Calculated properties

TaNbW2Se8 (Pmm2), neutral Se vacancy (site 4 of 4), 24-atom cell; rev-vdW-DF2 (remark: doubtful); electronic DOS in a window of about ±0.4 eV centered on the Fermi energy 0.454 states/eV per atom
TiSnSe (P3m1, #156), In substitutional on Sn, 25% In; r²SCAN+rVV10; electronic DOS in a window of about ±0.4 eV centered on the Fermi energy 0.612 states/eV per atom
FeCoPtNi (Pmmm, #47), Au substitutional on Pt, under -1% of biaxial strain in the (001) plane ({001} on the underlying tetragonal axes), 25% Au; PBE; electronic DOS in a window of about ±0.4 eV centered on the Fermi energy 0.808 states/eV per atom; electron spin polarization in an energy window around EF -52.14 %; total magnetization of the cell 21.99 μ_B; largest local magnetic moment (spin contribution) 2.899 μ_B
AgPtCu (P3m1, #156), Au substitutional on Pt, 11.1% Au; PBEsol; electronic DOS in a window of about ±0.4 eV centered on the Fermi energy 0.384 states/eV per atom
SnSi3 (R-3m, #166), Al substitutional on Sn, 1 in 8; LDA; electronic DOS in a window of about ±0.4 eV centered on the Fermi energy 0.098 states/eV per atom
vacancy-ordered double perovskite Rb2WCl6 (Fm-3m, #225), neutral Rb vacancy, 36-atom cell; vdW-DF-cx (remark: doubtful: the average over energy may be far from the value at the Fermi level itself, and can even change the other way); electronic DOS in a window of about ±0.4 eV centered on the Fermi energy 0.753 states/eV per atom
Ti3VAl2C2 (P3m1), N substituting for C (next to 3 Ti and 3 V), 25% N; r²SCAN; electronic DOS in a window of about ±0.4 eV centered on the Fermi energy 0.442 states/eV per atom
SrCuSb (P63/mmc, #194), Sc substitutional on Sr, 25% Sc; r²SCAN; electronic DOS in a window of about ±0.4 eV centered on the Fermi energy 0.305 states/eV per atom
Au2AgSn (Fm-3m, #225); r²SCAN+rVV10; electronic DOS in a window of about ±0.4 eV centered on the Fermi energy 0.239 states/eV per atom
TiMo2PtS8 (P3m1, #156), neutral Mo vacancy (site 2 of 2), 36-atom cell; PBE+D3(BJ); electronic DOS in a window of about ±0.4 eV centered on the Fermi energy 0.470 states/eV per atom
MgLaGa (P31m, #157), neutral La vacancy, 27-atom cell; vdW-DF2; electronic DOS in a window of about ±0.4 eV centered on the Fermi energy 0.571 states/eV per atom
ZrAl3 (C2/m, #12); PBEsol; electronic DOS in a window of about ±0.4 eV centered on the Fermi energy 0.261 states/eV per atom